First-principles data

Task: estimate the rev-vdW-DF2 result for an As1 Te3 Y4(100) slab (I4/mmm) (12.0 Å film).
Answer: workfunction 3.36 eV

Q: What does DFT-r2SCAN give for a V4 W3(101) slab (I4/mmm) (9.1 Å film)?
A: The workfunction is 3.98 eV.

Q: What does DFT-HSE06 give for a Ga1 Mg4 Zn1(110) slab (P4/mmm) (9.2 Å film)?
A: The workfunction is 3.86 eV.

Task: estimate the DFT-r2SCAN result for an Ag3 Y4 Zn1(110) slab (P4/mmm) (7.5 Å film).
Answer: workfunction 3.37 eV

Q: What does DFT-HSE06 give for the (100) surface of Zr4NiS8 (C2/m) (4.2 Å film)?
A: The workfunction is 4.87 eV.

Task: estimate the DFT-HSE06 result for a (100) surface slab of Hf2 Te1 (about 8 Å thick, with Ti for the outermost Hf) (remark: doubtful).
Answer: workfunction 3.65 eV

Task: estimate the DFT-PBEsol result for a Pt8 Sn1(001) slab (I4/mmm) (7.9 Å film).
Answer: workfunction 5.45 eV

Task: estimate the DFT-PBEsol result for a Bi1 In3 Se1(001) slab (P2_1/m) (9.6 Å film).
Answer: workfunction 4.05 eV

Q: What does DFT-PBEsol give for a C2 Ga1 Zn1 Zr4(11-20) slab (P-6m2) (8.2 Å film)?
A: The workfunction is 2.98 eV.

Q: What does DFT (LDA) give for the (110) surface of FeCo3Ge (Cmcm) (7.6 Å film)?
A: The workfunction is 4.53 eV.

Q: What does DFT-PBEsol give for a Co1 Ir2 Zn1(11-20) slab (R3m) (4.0 Å film)?
A: The workfunction is 4.47 eV.

Q: What does DFT-PBEsol give for a Fe1 Mo1 V2(110) slab (Fm-3m) (6.2 Å film)?
A: The workfunction is 4.82 eV.

Q: What does DFT-PBEsol give for a Ni3 Rh2(001) slab (Immm) (19.2 Å film)?
A: The workfunction is 4.89 eV.

Task: estimate the vdW-DF3-opt1 result for the (10-11) surface of Ti4In3 (P63/m) (7.8 Å film).
Answer: workfunction 4.13 eV

Task: estimate the vdW-DF3-opt1 result for a (010) surface slab of Al1 Ga2 Ru3 (about 13 Å thick ({110} on the underlying cubic axes)).
Answer: workfunction 4.91 eV

Q: What does DFT-PBEsol give for a (100) surface slab of zirconium monosulfide (about 9 Å thick)?
A: The workfunction is 3.33 eV.

Q: What does HISS give for the (001) surface of Ta6RhPt5 (Immm) (17.8 Å film)?
A: The workfunction is 4.56 eV.

Q: What does DFT-PBEsol give for a Mg1 Sb2 Sn2(100) slab (Cmc2_1) (7.1 Å film)?
A: The workfunction is 4.25 eV.

Task: estimate the PBEsol+SOC result for a Fe3 La2(10-10) slab (P-3m1) (3.5 Å film).
Answer: workfunction 3.49 eV

Q: What does TASK give for the (100) surface of HfPt2Si2 (I4/mmm) (5.9 Å film)?
A: The workfunction is 4.53 eV.

Task: estimate the v2-sregTM result for an Au1 Ga2 Ir1 La1(100) slab (P4/nmm) (8.6 Å film).
Answer: workfunction 3.69 eV

Task: estimate the optB88-vdW result for an Ag1 Au1 Pt1 Zn1(110) slab (P4mm) (8.1 Å film).
Answer: workfunction 4.77 eV

Q: What does vdW-DF3-opt2 give for a Si4 Ti2 V3(010) slab (P2_1/c) (12.8 Å film)?
A: The workfunction is 4.12 eV.

Task: estimate the DFT-HSE06 result for a Ca1 Mg3 Zn1(010) slab (P2_1/m) (4.3 Å film).
Answer: workfunction 3.14 eV

Task: estimate the DFT-PBEsol result for an Ag4 La5 Sn1(101) slab (P4/mmm) (14.6 Å film).
Answer: workfunction 3.37 eV

Q: What does DFT-r2SCAN give for a Pd1 V1(110) slab (Pnma) (7.9 Å film) (remark: doubtful: the cells may be in different spin or electronic states, so their differences needn't come from the stated change)?
A: The workfunction is 4.23 eV.

Q: What does DFT-r2SCAN give for an Al2 Ga1 V5(100) slab (I4/mmm) (5.5 Å film)?
A: The workfunction is 4.55 eV.

Task: estimate the DFT-PBEsol result for a (001) film of Y3AlSe2 (about 13 Å thick (on the ordered crystal's own axes)).
Answer: workfunction 2.88 eV

Task: estimate the DFT-HSE06 result for a Ca3 In3 Sn2(010) slab (Cmcm) (11.6 Å film).
Answer: workfunction 3.10 eV

Task: estimate the DFT (LDA) result for an In2 Pd1 Sc1(001) slab (Cmcm) (3.6 Å film).
Answer: workfunction 3.84 eV

Q: What does DFT-r2SCAN give for a Cu1 Ni2(001) slab (C2/c) (4.0 Å film)?
A: The workfunction is 4.84 eV.

Task: estimate the DFT-PBEsol result for a (100) surface slab of Au5 Ni1 (about 13 Å thick ({100} on the underlying tetragonal axes)).
Answer: workfunction 5.17 eV